low-density a-InGaZnO4 model with ρ = 5.53 g·cm⁻³, O atom (bonded to 2 Ga and 1 Zn; 2.62 Å from the defect) at interstitial H (charge -1; as a hydroxyl; nearest metals Zn at 2.4 Å, Ga at 2.4 Å, Ga at 2.5 Å, Ga at 2.6 Å and In at 2.7 Å)
functional: r2SCAN
remark: such values missed their lab check; a learned potential made the glass; metals trap two of the electrons, and in HSE06 such forms are almost never as stable as charge +1; includes a lasting rearrangement of the glass
¹⁷O C_Q: 5.20 MHz
asymmetry parameter η of the electric field gradient tensor: 0.84

amorphous oxide of In and Zn in the atomic ratio 1:5, O atom (bonded to 2 In and 2 Zn; 3.82 Å from the defect) at interstitial H (charge -1; as a hydroxyl; nearest metals Zn at 2.3 Å, Zn at 2.3 Å, In at 2.5 Å, Zn at 2.6 Å and Zn at 2.6 Å)
functional: r2SCAN
remark: such values missed their lab check; a learned potential made the glass; it may ionize in a larger cell; metals trap two of the electrons, and in HSE06 such forms are almost never as stable as charge +1; includes a lasting rearrangement of the glass
¹⁷O C_Q: 2.22 MHz
asymmetry parameter η of the electric field gradient tensor: 0.38

amorphous In-Ga-Zn-O (In:Ga:Zn = 1:1:4), O atom (bonded to 2 In and 2 Zn; 2.88 Å from the defect) at interstitial H (charge +1; as a hydroxyl; nearest metals Zn at 2.3 Å, Zn at 2.4 Å, Zn at 2.4 Å, In at 2.5 Å and Zn at 2.6 Å)
functional: HSE06 on r²SCAN geometries
remark: such values missed their lab check; a learned potential made the glass; includes a lasting rearrangement of the glass
¹⁷O C_Q: 3.07 MHz

amorphous oxide of In and Ga in the atomic ratio 3:1, O atom (bonded to 4 In; 3.78 Å from the defect) at an O vacancy (charge +2; the missing O was bonded to 2 In and 1 Ga; nearest metals In at 2.1 Å, Ga at 2.4 Å, In at 2.8 Å, In at 3.1 Å and In at 3.5 Å)
functional: HSE06 on r²SCAN geometries
remark: such values missed their lab check; a learned potential made the glass; includes a lasting rearrangement of the glass
¹⁷O C_Q: -3.22 MHz

amorphous In-Ga-Zn-O (In:Ga:Zn = 3:1:1), O atom (bonded to 2 In and 1 Zn; 3.28 Å from the defect) at interstitial H (charge +1; as a hydroxyl; nearest metals Ga at 2.6 Å, In at 2.6 Å, In at 2.6 Å, In at 3.0 Å and Zn at 3.2 Å)
functional: r2SCAN
remark: such values missed their lab check; a learned potential made the glass
¹⁷O C_Q: 4.43 MHz
asymmetry parameter η of the electric field gradient tensor: 0.09

amorphous In-Ga-Zn-O (In:Ga:Zn = 1:2:1), O atom (bonded to 1 In, 2 Ga and 1 Zn; 3.38 Å from the defect) at an O vacancy holding one H (charge -1; as H on metal; the missing O was bonded to 1 In and 2 Ga; nearest metals Ga at 1.9 Å, In at 2.5 Å, Ga at 2.7 Å, In at 3.0 Å and In at 3.6 Å)
functional: r2SCAN
remark: such values missed their lab check; a learned potential made the glass; metals trap two of the electrons, and in HSE06 such forms are almost never as stable as charge +1; includes a lasting rearrangement of the glass
¹⁷O C_Q: 1.17 MHz
asymmetry parameter η of the electric field gradient tensor: 0.56

amorphous In-Ga-Zn-O (In:Ga:Zn = 5:1:3), O atom (bonded to 4 In; 3.49 Å from the defect) at an O vacancy holding two H (charge 0; as two H on metals; the missing O was bonded to 2 In and 1 Zn; nearest metals In at 2.1 Å, In at 2.1 Å, Zn at 2.2 Å, In at 3.2 Å and Zn at 3.2 Å)
functional: r2SCAN
remark: such values missed their lab check; a learned potential made the glass
¹⁷O C_Q: -2.54 MHz
asymmetry parameter η of the electric field gradient tensor: 0.58

amorphous oxide of In and Zn in the atomic ratio 1:1, O atom (bonded to 2 In and 2 Zn at 1.91 to 2.20 Å), quenched sample no. 1, free of defects
functional: r2SCAN
remark: such values missed their lab check; a learned potential made the glass
¹⁷O C_Q: -2.32 MHz
asymmetry parameter η of the electric field gradient tensor: 0.55

amorphous In-Ga-Zn-O (In:Ga:Zn = 10:1:1), O atom (bonded to 2 In and 1 Ga at 1.81 to 2.20 Å), quenched sample no. 4, free of defects
functional: HSE06 on r²SCAN geometries
remark: such values missed their lab check; a learned potential made the glass
¹⁷O C_Q: 4.83 MHz

amorphous oxide of In and Ga in the atomic ratio 1:2, O atom (bonded to 2 In and 1 Ga; 2.71 Å from the defect) at interstitial H (charge -1; as H on metal; nearest metals In at 1.8 Å, In at 2.0 Å, Ga at 2.8 Å, In at 3.0 Å and In at 3.6 Å)
functional: LAK on r²SCAN geometries
remark: such values missed their lab check; a learned potential made the glass; usually not the lowest form at this charge; includes a lasting rearrangement of the glass
¹⁷O C_Q: 3.88 MHz

amorphous In-Ga-Zn-O (In:Ga:Zn = 1:1:2), O atom (bonded to 1 In and 3 Zn; 3.31 Å from the defect) at interstitial H (charge +1; as a hydroxyl; nearest metals In at 2.5 Å, Zn at 2.5 Å, In at 2.7 Å, In at 2.7 Å and Zn at 2.7 Å)
functional: HSE06 on r²SCAN geometries
remark: such values missed their lab check; a learned potential made the glass
¹⁷O C_Q: 2.43 MHz

amorphous In-Ga-Zn-O (In:Ga:Zn = 4:2:3), O atom (bonded to 2 Ga and 1 Zn; to 1 In, 2 Ga and 1 Zn without the defect; 3.84 Å from the defect) at an O vacancy (charge +2; the missing O was bonded to 2 In, 1 Ga and 1 Zn; nearest metals Zn at 2.0 Å, In at 2.3 Å, In at 2.4 Å, Ga at 2.5 Å and Ga at 2.7 Å)
functional: r2SCAN
remark: such values missed their lab check; a learned potential made the glass; the sign means little, as η is near 1
¹⁷O C_Q: -3.37 MHz
asymmetry parameter η of the electric field gradient tensor: 0.98

amorphous In-Ga-Zn-O (In:Ga:Zn = 2:2:1), O atom (bonded to 1 In and 2 Ga at 1.82 to 2.05 Å), quenched sample no. 3, free of defects
functional: r2SCAN
remark: such values missed their lab check; a learned potential made the glass
¹⁷O C_Q: 5.20 MHz
asymmetry parameter η of the electric field gradient tensor: 0.28

amorphous In-Ga-Zn-O (In:Ga:Zn = 2:1:1), O atom (bonded to 3 In and 1 Ga at 1.88 to 2.39 Å), quenched sample no. 5, free of defects
functional: LAK on r²SCAN geometries
remark: such values missed their lab check; a learned potential made the glass; the sign means little, as η is near 1
¹⁷O C_Q: -1.29 MHz

amorphous In-Ga-Zn-O (In:Ga:Zn = 3:1:2), O atom (bonded to 1 Ga and 3 Zn; 3.41 Å from the defect) at an O vacancy holding one H (charge +1; as H on metal; the missing O was bonded to 2 In and 1 Ga; nearest metals Ga at 1.8 Å, In at 2.2 Å, In at 2.4 Å, Ga at 3.4 Å and Zn at 3.5 Å)
functional: LAK on r²SCAN geometries
remark: such values missed their lab check; a learned potential made the glass
¹⁷O C_Q: 0.69 MHz